Within r2SCAN+rVV10, Hg4CdSe5 (space group I-4m2) is found to have an incompressibility of 52 GPa. Hf3Li4S8 (space group R-3m) was studied in r2SCAN+rVV10, where its incompressibility equals 58 GPa. Ti3Pb2O8 (space group C2/m) was studied in r2SCAN+U, where its incompressibility equals 76 GPa. Within DFT-r2SCAN, ScMoO4 (space group C2/m) is found to have an incompressibility of 204 GPa. Within DFT-r2SCAN, Ir2GaO6 (space group P321) is found to have an incompressibility of 255 GPa. Within DFT-r2SCAN, Sc2La2O (space group P4/mmm) is found to have an incompressibility of 61 GPa. Ni5Te4O12Br2 (space group C2/c) was studied in r2SCAN+U+rVV10, where its incompressibility equals 48 GPa. Within DFT-PBEsol, CuSrBaSi (space group R3m) is found to have an incompressibility of 20 GPa. Within r2SCAN+rVV10, HfSc2S4 (space group Cmmm) is found to have an incompressibility of 83 GPa. Within r2SCAN+rVV10, Mg5Te4Se (space group P3m1) is found to have an incompressibility of 40 GPa. Sn15Cu48Os (space group Fmm2) was studied in DFT-r2SCAN, where its incompressibility equals 125 GPa. Within DFT-r2SCAN, AlCr2B2 (space group Cmmm) is found to have an incompressibility of 206 GPa. B33 PdZr was studied in DFT-r2SCAN, where its incompressibility equals 147 GPa. Within r2SCAN+rVV10, MgB (space group R-3m) is found to have an incompressibility of 96 GPa. Sr3GdAl8 (space group R3m) was studied in r2SCAN+rVV10, where its incompressibility equals 60 GPa. SrCu2Sn2 (space group C2/m) was studied in DFT-r2SCAN, where its incompressibility equals 61 GPa. Ti4AlC2 (space group Cmcm) was studied in DFT-r2SCAN, where its incompressibility equals 169 GPa. Zn3Fe5 (space group Cmmm) was studied in DFT-r2SCAN, where its incompressibility equals 144 GPa. Within DFT-r2SCAN, Cu6BaP2 (space group P4/mmm) is found to have an incompressibility of 84 GPa. Within r2SCAN+rVV10, WZn3N4 (space group Pmn2_1) is found to have an incompressibility of 166 GPa. Nb7Si8O32As (space group Fmm2) was studied in DFT-r2SCAN, where its incompressibility equals 200 GPa. Within DFT-r2SCAN, In2AgSc (space group P4/mmm) is found to have an incompressibility of 77 GPa. Within DFT-r2SCAN, GaNi4Ge3 (space group Cm) is found to have an incompressibility of 154 GPa. Pd2CaAs (space group Pnma) was studied in DFT-r2SCAN, where its incompressibility equals 102 GPa. Ti7FeF24 (space group P-1) was studied in r2SCAN+U, where its incompressibility equals 14 GPa. TiGeO4 (space group Cmcm) was studied in DFT-r2SCAN, where its incompressibility equals 107 GPa. β-Rb2C2O4 was studied in DFT-r2SCAN, where its incompressibility equals 32 GPa. Within DFT-r2SCAN, Al2ZnGeN4 (space group Pc) is found to have an incompressibility of 199 GPa. CuBaTe2 (space group P2_1/c) was studied in DFT-r2SCAN, where its incompressibility equals 29 GPa. Ga2Sc4N (space group I4/mmm) was studied in r2SCAN+rVV10, where its incompressibility equals 95 GPa. D8m W5Si3 was studied in r2SCAN+rVV10, where its incompressibility equals 293 GPa. Within DFT-r2SCAN, Hf4CO (space group P2_1/c) is found to have an incompressibility of 181 GPa.